| formula | space group | case | theory | remark | mean electron effective mass [m_e] |
|---|---|---|---|---|---|
| Ti3HfSi2C6 | P3m1 | +2.4% [11-20] uniaxial strain, lateral dimensions fixed | GGA-PBEsol | doubtful | 0.67 |
| ReLaRb2N4 | I-4 | - | GGA-PBEsol | - | 0.66 |